(11-20)-oriented trigonal MgCd3Se3Te surface (P3m1), slab thickness = 10.9 Å | HSE06 hybrid DFT | ionization energy: 5.98 eV
(010)-oriented orthorhombic Y2SSe2 surface (Immm), slab thickness = 5.6 Å | r2SCAN meta-GGA | ionization energy: 5.87 eV
(11-20)-oriented trigonal Y2CN2O2 surface (P-3m1), slab thickness = 9.2 Å | DFT (PBEsol) | ionization energy: 4.64 eV
(11-20)-oriented trigonal Sr2Ag2PBi surface (P3m1), slab thickness = 6.9 Å | HSE06 hybrid DFT | ionization energy: 4.23 eV
monoclinic RbAg3Te2 (rubidium silver telluride) (C2/m), (110) surface plane, slab thickness = 4.3 Å | HSE06 hybrid DFT | ionization energy: 4.82 eV
Sn4Ge4Se5Te3 (Pm), sheet, 2 layers | DFT-LDA (remark: doubtful) | ionization energy: 4.44 eV
orthorhombic CaPtAs (calcium platinum arsenide) (Pmc2_1), (110) surface plane, slab thickness = 7.8 Å | EV93 | ionization energy: 3.11 eV
(10-10)-oriented hexagonal lithium chloride surface (P6_3/mmc), slab thickness = 12.3 Å | DFT (PBEsol) | ionization energy: 7.52 eV
(10-11)-oriented trigonal RaAs2O6 surface (P-31m), slab thickness = 13.9 Å | HSE06 hybrid DFT | ionization energy: 7.59 eV
tetragonal In3GaP4 (indium gallium phosphide) (I-42m), (100) surface plane, slab thickness = 14.4 Å | DFT (PBEsol) | ionization energy: 5.31 eV
trigonal HfSn2Se6 (hafnium tin selenide) (P-31m), two-dimensional (2D) nanosheet, 3-layer stack | DFT (PBEsol) | ionization energy: 6.09 eV
Sc2S2BrI, two-dimensional (2D) nanosheet | HSE06 hybrid DFT (remark: doubtful) | ionization energy: 6.88 eV
(001)-oriented cubic PdAsS surface (P2_13), slab thickness = 11.8 Å | DFT (PBEsol) | ionization energy: 5.05 eV
monoclinic MnRhCl6 (manganese rhodium chloride) (C2), two-dimensional (2D) nanosheet, 2-layer stack | DFT-LDA | ionization energy: 6.34 eV
Pb3S2I2 (C2/m), (110) surface, 12.3 Å film | r²SCAN+SOC | ionization energy: 5.57 eV
Mg3BN3 (P4/mmm), (110) surface, 10.9 Å film | DFT (PBEsol) | ionization energy: 3.75 eV
monoclinic Ca2CrNbO6 (calcium chromium niobium oxide) (P2_1/c), (010) surface plane, slab thickness = 5.5 Å | r²SCAN+rVV10 (remark: not the ground state) | ionization energy: 4.15 eV
monoclinic WMo2S5Te (Cm), two-dimensional (2D) nanosheet, 1-layer | r2SCAN meta-GGA (remark: doubtful) | ionization energy: 5.36 eV
In3Ga2P3Sb2 (Cm), (010) surface, 6.3 Å film | HSE06 hybrid DFT | ionization energy: 5.37 eV
orthorhombic GaAlN2 (gallium aluminum nitride) (Pna2_1), (100) surface plane, slab thickness = 8.2 Å | LAK | ionization energy: 5.89 eV
GaNbO4 (P2/c), (001) surface, 7.4 Å film | HSE06 hybrid DFT | ionization energy: 7.79 eV
InP, (100) film, about 14 Å thick, with Sb for the outermost P | DFT-LDA | ionization energy: 4.30 eV
Sc2TiO5 (Cmcm), (001) surface, 15.0 Å film | HSE06 hybrid DFT | ionization energy: 8.29 eV
InAlBP3 (Pmn21), (110) surface, 10.5 Å film | HISS | ionization energy: 5.43 eV